DFT results

compound  symmetry  case  functional  remark  isotropic ²⁷Al hyperfine coupling a [MHz]  axial ²⁷Al hyperfine coupling b (A∥ = a + 2b) [MHz]
wurtzite AlN  P63mc  O on N's site next to Si on Al's site, charge -1, spin 1/2, about Cs symmetry, nucleus: Al with 1 O at 1.82 Å and 3 N at 1.90 to 1.98 Å, 2.87 Å from the atom with the most spin, mean of 2 alike  DD-PBE0 on HSE06 geometries  the isotropic part lacks core polarization  77.6  10.6